Calculated properties

InGaZnO4 with an amorphous structure, Ga atom (neighbours O at 1.79, 1.83, 1.83 and 1.89 Å; nearest metal Ga at 3.08 Å; 3.79 Å from the defect) at interstitial H (charge +1; as a hydroxyl; nearest metals Ga at 2.4 Å, Zn at 2.5 Å, In at 2.7 Å, Ga at 2.8 Å and In at 3.1 Å); DFT-r2SCAN (remark: such values missed their lab check; a learned potential made the glass; the sign means little, as η is near 1); quadrupole coupling C_Q of ⁷¹Ga -20.8 MHz; field-gradient asymmetry η 0.93